According to a learned potential (on structures that it relaxed and DFT didn't), alpha-gallium(III) oxide (ion: H, by: interstitial, directions: 3) has a 3D migration barrier of interstitial H (machine-learning potential) of 0.84 eV.
At the DFT-r2SCAN level, Cu2Al in P6_122 shows a net magnetic moment μ of 0.00 Bohr magnetons per atom.
According to r2SCAN+rVV10, orthorhombic germanium monosulfide in Pnma has a heat of formation of -0.28 eV per atom. In experiments on it, the formation enthalpy is -17 kcal/mol (298 K).
At the r2SCAN+U level, GaTiO3 in P1 shows a mass density of 5.36 g/cm3.
At the the study of a defect (r2SCAN, against HSE06's band edges) level, an In-on-Ge substitution in GeAs (germanium arsenide) in P-1 shows a ΔHf of the defect at EF = E_VBM + Eg/2 in its most favorable growth limit of 0.78 eV.
According to DFT-r2SCAN, Zn2Be3Te5 in P2_1 has a mass density of 5.32 g/cm3, a decomposition energy ΔEd (compound minus competing phases) of 14 meV atom⁻¹ and a cohesive energy per atom of 3.06 eV per atom.
According to DFT-HSE06, AgAlSiSe4 in I-4 has a hole Fermi surface complexity factor (HSE06) of 3.2, a mh* in the lightest direction (HSE06) of 1.39 m_e, a mh* in the heaviest direction (HSE06) of 1.98 m_e, a HSE06 minimum direct VB1–VB2 splitting near the VBM of 0.02 eV, an assured p-type complexity factor at the HSE06 level of 3.2 and an assured m*_DOS,h (HSE06) of 3.38 m_e.
At the DFT-r2SCAN level, Gd2GaHf3N3 in Cmcm shows a V/N of 16.0 Å³ per atom.
At the DFT-r2SCAN level, the (0001) surface of CoNi2 in P63/mmc (remark: on (0001), next to Ni) shows a r2SCAN dissociative adsorption energy of H2S (adjacent fragments) of -1.54 eV.
At the DFT-r2SCAN level, the (0001) surface of Li3Ni2Ga3 in R-3m (no spin) shows a surface formation energy of 0.65 J m-2.
According to DFT-r2SCAN, Si2TeO7 in Pa-3 has a B0 of 97 GPa.
At the DFT-r2SCAN level, Nb10O23 in C2/m shows a B0 of 184 GPa.
According to DFT-r2SCAN, LuVO3 in Pnma has a net magnetic moment μ of 0.40 Bohr magnetons per atom.
According to DFT-r2SCAN, Ir3Se6Br2 in R-3 has a B0 of 88 GPa.
According to r2SCAN+rVV10, CsPtGa4Ge2 in P4/mmm has a B0 of 40 GPa.
At the DFT-r2SCAN level, the (101) surface plane of Ni2ZnGe3 in P-4m2 (without spin polarization) shows a surface formation energy of 1.00 J m-2.
According to r2SCAN+rVV10, Sr2PaN3 in Fddd has a net magnetic moment μ of 0.00 Bohr magnetons per atom.
At the DFT-r2SCAN level, Bi2Sn2O7 (bismuth stannate) in P2_12_12_1 shows a heat of formation of -1.63 eV per atom.
According to r2SCAN+rVV10, NiTe3 in C2/m has a heat of formation of -0.13 eV per atom.
According to DFT-r2SCAN, VWMn2Si8 in Pmmm has a max. atomic moment of 1.09 μ_B, a μ0M of 0.00 T, a magnitude of the spin polarisation of the Fermi-level density of states of 30 % and a FM stabilisation energy against the most favourable competing order of -13 meV per magnetic atom.
According to DFT-r2SCAN, Mg4Au2O3 in P-3m1 has an elastic shear modulus of 63 GPa and an E of 162 GPa.
At the RPBE level, the (0001) surface plane of HfTa2B2C2 in P-6m2 shows an Ead of O using RPBE of -2.04 eV.
According to DFT-HSE06, AlAsS3 in C2/m has a calculated band gap of 1.99 eV.
According to r2SCAN+U, SrTi16V7O40 in P-1 has a heat of formation of -3.06 eV per atom.